## hexagonal K2ThSi3O9 (#176)
r2SCAN results
formation energy: -3.11 eV per atom

## tetragonal MnCo2AlC (manganese cobalt aluminum carbide) (#123)
r2SCAN results
formation energy: -0.10 eV per atom

## orthorhombic Cs2NaHgCl5 (cesium sodium mercury chloride) (#36)
r2SCAN+rVV10 results
formation energy: -1.77 eV per atom

## orthorhombic ordered Au7In0.5Al0.5 (#38)
r2SCAN results
formation energy: -0.07 eV per atom

## orthorhombic Pt-Cu-Au compound PtCu2Au2 (#65)
r2SCAN results
formation energy: -0.09 eV per atom

## SrFeO3 (P21/m)
r2SCAN+U results
formation energy: -2.10 eV per atom

## trigonal Bi2TeSeCl2 (#156)
r2SCAN+rVV10 results
formation energy: -0.75 eV per atom

## monoclinic Ta-Nb-Au compound Ta4Nb3Au2 (#12)
r2SCAN results
formation energy: -0.03 eV per atom

## Cs2Sc2PaTe6 (C2/m)
r2SCAN+rVV10 results
formation energy: -1.38 eV per atom

## tetragonal Sr-Au-In compound SrAu3In4 (#123)
r2SCAN results
formation energy: -0.52 eV per atom

## KHAs2O6 (P21/c)
r2SCAN results
formation energy: -1.46 eV per atom

## PbCrTeO6 (C2)
r2SCAN results
formation energy: -1.53 eV per atom

## hexagonal Ce2Co5B2 (cerium cobalt boride) (#194)
r2SCAN results
formation energy: -0.31 eV per atom

## monoclinic Ca3YMn3O3(BO3)4 (#6)
r2SCAN+U results
formation energy: -2.88 eV per atom

## monoclinic Tl2BiPuSe4 (thallium bismuth plutonium selenide) (#10)
r2SCAN+rVV10 results
formation energy: -0.95 eV per atom

## Zr5TiRh6 (C2/m)
r2SCAN results
formation energy: -0.88 eV per atom

## rhombohedral Pd-In-Bi compound Pd3In2Bi2 (#166)
r2SCAN+rVV10 results
formation energy: -0.38 eV per atom

## tetragonal CaCoAs (calcium cobalt arsenide) (#129)
r2SCAN results
formation energy: -0.70 eV per atom

## monoclinic MgPuF5 (magnesium plutonium fluoride) (#15)
r2SCAN results
formation energy: -3.95 eV per atom

## trigonal CsMnScCl6 (cesium manganese scandium chloride) (#149)
r2SCAN+U+rVV10 results
formation energy: -2.15 eV per atom

## rhombohedral Pd-Pt-Sn compound PdPt2Sn4 (#166)
r2SCAN results
formation energy: -0.50 eV per atom

## orthorhombic Pr2Co3Ge5 (praseodymium cobalt germanide) (#72)
r2SCAN results
formation energy: -0.52 eV per atom

## monoclinic Na4Ca2TiAs4 (sodium calcium titanium arsenide) (#9)
r2SCAN+rVV10 results
formation energy: -0.97 eV per atom

## tetragonal CeIr2P2 (cerium iridium phosphide) (#129)
r2SCAN results
formation energy: -1.15 eV per atom

## tetragonal Fr2AgAuCl6 (francium silver gold chloride) (#139)
r2SCAN+rVV10 results
formation energy: -1.36 eV per atom

## trigonal Pt-Cu-Au compound Pt4Cu7Au (#164)
r2SCAN results
formation energy: -0.10 eV per atom

## Mg2Pd2Au (Cmc21)
r2SCAN results
formation energy: -0.59 eV per atom

## triclinic Cr-Rh-Ir compound Cr4RhIr7 (#2)
r2SCAN results
formation energy: -0.16 eV per atom

## monoclinic Tl3AsCl6 (#14)
r2SCAN+rVV10 results
formation energy: -1.06 eV per atom

## tetragonal Mn-Nb-Al compound Mn2NbAl (#123)
r2SCAN results
formation energy: -0.18 eV per atom

## PtAuZn2 (I4/mmm)
r2SCAN results
formation energy: -0.40 eV per atom

## tetragonal K2TlPaF8 (potassium thallium protactinium fluoride) (#119)
r2SCAN results
formation energy: -3.46 eV per atom